## bilayer 3R-WSe2 with stacking sequence AbA-BcB from bottom to top, out-of-plane pressure of 8 GPa, stacking labeled bottom to top, anions in uppercase
rev-vdW-DF2 results
remark: not checked against measurements
electrostatic potential difference (vacuum above minus vacuum below): -129.6 mV
interlayer shear mode frequency in the rigid-layer approximation: 29.1 cm^-1
interlayer breathing mode of rigid layers: 51.4 cm^-1
energy separation of the two uppermost valence bands at the K point: 164 meV
ΔV (electrostatic potential averaged over atomic sites, top layer − bottom layer): -125.9 mV

## 5-ML MoS2 with AbA/BaB/AcA/CbC/BcB interlayer registry, anion positions in capital letters, lowest atomic plane first
HSE06-D3(BJ) on r2SCAN+rVV10 geometries results
remark: not checked against measurements
electrostatic potential difference (vacuum above minus vacuum below): -103.9 mV
perpendicular 2D polarization P⊥ (positive from bottom to top): -0.920 pC/m